Calculated properties

With DFT (r2SCAN), we obtain for Sn2CaTe3(100) surface (#71) (film thickness 11.2 Å) a calculated smallest direct gap of 0.524 eV.
With HISS, we obtain for ordered Mg0.6Hg0.4Se(100) surface (#119) (film thickness 4.3 Å) a calculated smallest direct gap of 2.662 eV.
With WC, we obtain for TcKRb2O4(100) surface (#82) (film thickness 9.5 Å) (remark: doubtful: the gap is so narrow that the bands may be crossed or inverted) a calculated smallest direct gap of 0.164 eV.
With hybrid DFT (HSE06), we obtain for SnLa2SrO6(001) surface (#14) (film thickness 12.0 Å) a calculated smallest direct gap of 3.414 eV.